ZrPtGe (zirconium platinum germanide) (space group F-43m, No. 216), (110) slab, 8.7 Å slab
functional: DFT (PBEsol)
mean nearest-neighbour distance: 2.575 angstrom
film thickness measured between the outermost atomic centers: 6.528 angstrom
minimum interatomic distance: 2.518 angstrom

FeCo3 intermetallic (space group Pm-3m, No. 221), (111) slab, 6.0 Å slab
functional: DFT (r2SCAN)
density of states N(E) averaged over approximately EF ± 0.2 eV: 0.961 states/eV per atom
spin polarization P close to the Fermi level: -76.34 %
maximum local spin moment: 3.015 Bohr magnetons